Computed values

Formula & System & Functional & Remark & Result \\
\hline
gas-phase reaction MoPhCl5 → MoCl5 + Ph & - & a collision-limit estimate on PBE0-D3(BJ) & not checked against measurements & log10 of an upper bound on the high-pressure rate constant in s⁻¹ at 200 °C 10.9; log10 of an upper bound on the high-pressure rate constant in s⁻¹ at 300 °C 12.3 \\
the gas-phase reaction SiMe3(OMe) → SiMe3 + OMe & - & a collision-limit estimate on PBE0-D3(BJ) & not checked against measurements & log10 of an upper bound on the high-pressure rate constant in s⁻¹ at 200 °C -32.0; log10 of an upper bound on the high-pressure rate constant in s⁻¹ at 300 °C -23.1; log10 of an upper bound on the high-pressure rate constant in s⁻¹ at 400 °C -16.9 \\
the gas-phase reaction B(OH)2 → B(OH) + OH & - & a collision-limit estimate on r²SCAN-D4//PBE0-D3(BJ) & not checked against measurements & log10 of an upper bound on the high-pressure rate constant in s⁻¹ at 200 °C -30.6; log10 of an upper bound on the high-pressure rate constant in s⁻¹ at 300 °C -22.1; log10 of an upper bound on the high-pressure rate constant in s⁻¹ at 400 °C -16.2 \\
gas-phase reaction CuCl(thf) → CuCl + THF & thf: tetrahydrofuran & a collision-limit estimate on ωB97M-V//PBE0-D3(BJ) & not checked against measurements; unsure, as CCSD(T) disagrees & log10 of an upper bound on the high-pressure rate constant in s⁻¹ at 200 °C 2.8; log10 of an upper bound on the high-pressure rate constant in s⁻¹ at 300 °C 5.3; log10 of an upper bound on the high-pressure rate constant in s⁻¹ at 400 °C 7.1 \\